{"compound": "P2_1/c bismuth oxide (010)/P3_121 barium zincate (10-10)", "method": "r2SCAN+rVV10", "work of separation (WoS) [J/m^2]": 0.939, "closest atomic contact across the interface [Å]": 1.98, "interface dipole Δ [eV]": -0.128}
{"compound": "P63/mmc WB2(10-12) on P63mc MgTe(10-10)", "method": "r2SCAN+rVV10", "remark": "this method failed a lab check: work of separation", "work of separation (WoS) [J/m^2]": 1.35}
{"compound": "R-3m Ge4As2Te7(0001)/R-3m strontium orthovanadate (0001)", "method": "r2SCAN+rVV10", "work of separation (WoS) [J/m^2]": 0.307, "closest atomic contact across the interface [Å]": 3.33, "interface dipole Δ [eV]": 0.748}
{"compound": "F-43m aluminum arsenide (100)/P4/nmm bismuth oxyiodide (001), lattice match 2", "method": "r2SCAN+rVV10", "work of separation (WoS) [J/m^2]": 0.217, "closest atomic contact across the interface [Å]": 3.09, "interface dipole Δ [eV]": 0.531}